First-principles data

interstitial H near the interface in model 2 of a-SiO2 on a-InGaZnO4, z = 1.5 Å into a-SiO2 (z = 0 at interface 1), nearest bonded atoms 1 O at q = +1 and 1 O at q = -1 | HSE (remark: one site in one model; one charge is only metastable; the H stays a proton, with its electrons on the stack's own atoms; its depth differs with its charge; this method missed its lab check) | Et − Ev (+1/0), a-InGaZnO4 4.14 eV | separation between the amorphous InGaZnO4 conduction-band edge and the +1/0 trap level, EC − Et -1.52 eV | Et − Ev (+1/0), a-SiO2 5.53 eV | separation between the amorphous SiO2 conduction-band edge and the +1/0 trap level, EC − Et 1.94 eV
an O vacancy with added S near the interface of amorphous Al2O3 on amorphous InGaZnO4, 0.6 Å into the amorphous Al2O3 from interface 1 | TASK (remark: one site in one model; one charge is only metastable; the passivant doesn't stay bonded at the defect; includes a wider rearrangement of the stack; the same calculation in HSE06 missed its lab check) | Et − Ev (+3/+2), a-InGaZnO4 -0.05 eV